DFT results

We ran r2SCAN with spin–orbit coupling on electrons in MgCd2O3 in Cmc21 and found that its Seebeck coefficient at 600 K (doping 1e+18 per cm³) is -400 μV/K, its Seebeck coefficient at 600 K (doping 1e+19 per cm³) is -211 μV/K and its Seebeck coefficient at 600 K (doping 1e+20 per cm³) is -72 μV/K.
When hole-type charge carriers in CaLa2B10O19 (lanthanum calcium borate) in C2 is calculated with HSE06 with spin–orbit coupling (remark: The holes are so heavy that they may hop rather than move in bands, which the calculation assumes), the Seebeck coefficient at 600 K (doping 1e+18 per cm³) is 820 μV/K, the Seebeck coefficient at 600 K (doping 1e+19 per cm³) is 622 μV/K, the Seebeck coefficient at 600 K (doping 1e+20 per cm³) is 424 μV/K and the Seebeck coefficient at 600 K (doping 1e+21 per cm³) is 229 μV/K.
When n-type carriers in LiSi2B in P42/nmc is calculated with r2SCAN with spin–orbit coupling, the Seebeck coefficient at 600 K (doping 1e+18 per cm³) is -724 μV/K, the Seebeck coefficient at 600 K (doping 1e+19 per cm³) is -526 μV/K, the Seebeck coefficient at 600 K (doping 1e+20 per cm³) is -331 μV/K and the Seebeck coefficient at 600 K (doping 1e+21 per cm³) is -150 μV/K.
We ran HSE06 with spin–orbit coupling on hole-type charge carriers in Na2PtF6 (sodium hexafluoroplatinate) in P321 (remark: The holes are so heavy that they may hop rather than move in bands, which the calculation assumes) and found that its Seebeck coefficient at 600 K (doping 1e+18 per cm³) is 811 μV/K, its Seebeck coefficient at 600 K (doping 1e+19 per cm³) is 612 μV/K, its Seebeck coefficient at 600 K (doping 1e+20 per cm³) is 413 μV/K and its Seebeck coefficient at 600 K (doping 1e+21 per cm³) is 209 μV/K.
When n-type carriers in Sr2(CN2)Cl2 in C2/m is calculated with HSE06 with spin–orbit coupling, the Seebeck coefficient at 600 K (doping 1e+18 per cm³) is -492 μV/K, the Seebeck coefficient at 600 K (doping 1e+19 per cm³) is -296 μV/K, the Seebeck coefficient at 600 K (doping 1e+20 per cm³) is -124 μV/K and the Seebeck coefficient at 600 K (doping 1e+21 per cm³) is -65 μV/K.
We ran HSE06 with spin–orbit coupling on n-type carriers in PbC12N4H10Cl2 in P-1 and found that its Seebeck coefficient at 600 K (doping 1e+18 per cm³) is -688 μV/K, its Seebeck coefficient at 600 K (doping 1e+19 per cm³) is -490 μV/K, its Seebeck coefficient at 600 K (doping 1e+20 per cm³) is -292 μV/K and its Seebeck coefficient at 600 K (doping 1e+21 per cm³) is -94 μV/K.
We ran HSE06 with spin–orbit coupling on n-type carriers in Y2O2(CN2) (yttrium dioxymonocyanamide) in P-3m1 and found that its Seebeck coefficient at 600 K (doping 1e+18 per cm³) is -564 μV/K, its Seebeck coefficient at 600 K (doping 1e+19 per cm³) is -367 μV/K, its Seebeck coefficient at 600 K (doping 1e+20 per cm³) is -183 μV/K and its Seebeck coefficient at 600 K (doping 1e+21 per cm³) is -71 μV/K.
We ran r2SCAN with spin–orbit coupling on hole-type charge carriers in rhombohedral holmium oxyfluoride and found that its Seebeck coefficient at 600 K (doping 1e+18 per cm³) is 782 μV/K, its Seebeck coefficient at 600 K (doping 1e+19 per cm³) is 583 μV/K, its Seebeck coefficient at 600 K (doping 1e+20 per cm³) is 385 μV/K and its Seebeck coefficient at 600 K (doping 1e+21 per cm³) is 187 μV/K.
When hole-type charge carriers in TaSiAs in P4/nmm is calculated with r2SCAN with spin–orbit coupling (remark: The undoped crystal's own electrons and holes change the coefficient by 10 μV/K or more up to 10²¹ per cm³ at 300 K, up to 10²¹ at 600 K and up to 10²¹ at 900 K, and the second set's often at heavier doping and lower temperature too. Those values hang on the overlap, and on giving electrons and holes the same relaxation time. r2SCAN can close a real gap. HSE06 gives these bands no gap), the Seebeck coefficient at 600 K (doping 1e+18 per cm³) is 0 μV/K, the Seebeck coefficient at 600 K (doping 1e+19 per cm³) is 0 μV/K, the Seebeck coefficient at 600 K (doping 1e+20 per cm³) is 2 μV/K and the Seebeck coefficient at 600 K (doping 1e+21 per cm³) is 16 μV/K.
We ran HSE06 with spin–orbit coupling on hole-type charge carriers in matlockite-type barium chloride fluoride and found that its Seebeck coefficient at 600 K (doping 1e+18 per cm³) is 783 μV/K, its Seebeck coefficient at 600 K (doping 1e+19 per cm³) is 585 μV/K, its Seebeck coefficient at 600 K (doping 1e+20 per cm³) is 389 μV/K and its Seebeck coefficient at 600 K (doping 1e+21 per cm³) is 206 μV/K.
When hole-type charge carriers in Na3MgHP2O8 in P-1 is calculated with HSE06 with spin–orbit coupling, the Seebeck coefficient at 600 K (doping 1e+18 per cm³) is 776 μV/K, the Seebeck coefficient at 600 K (doping 1e+19 per cm³) is 578 μV/K, the Seebeck coefficient at 600 K (doping 1e+20 per cm³) is 380 μV/K and the Seebeck coefficient at 600 K (doping 1e+21 per cm³) is 187 μV/K.
We ran HSE06 with spin–orbit coupling on electrons in YP7 in P21/c and found that its Seebeck coefficient at 600 K (doping 1e+18 per cm³) is -634 μV/K, its Seebeck coefficient at 600 K (doping 1e+19 per cm³) is -436 μV/K, its Seebeck coefficient at 600 K (doping 1e+20 per cm³) is -241 μV/K and its Seebeck coefficient at 600 K (doping 1e+21 per cm³) is -73 μV/K.